DFT results

tetragonal SrCaFeGeO<sub>6</sub> [#131]
functional: DFT-r2SCAN
magnetic moment per atom: 0.4 Bohr magnetons per atom

rhombohedral Bi<sub>3</sub>SbTe<sub>6</sub> [#160]
functional: r2SCAN+rVV10
volume per atom: 35 Å³ per atom

triclinic BiTl<sub>2</sub>FeO<sub>6</sub> [#1], spins up-up-down
functional: DFT-HSE06
maximum local spin moment: 4.004 μB
energy referenced to the calculation started from parallel spins: -9.672 meV per Fe atom

tetragonal CrAl<sub>4</sub> [#87], spins ferromagnetic
functional: DFT-PBEsol
a-axis length: 6.435 angstrom
cell length c: 3.443 angstrom
mass density: 3.725 g cm⁻³
average nearest-neighbor distance ⟨d<sub>NN</sub>⟩: 2.620 angstrom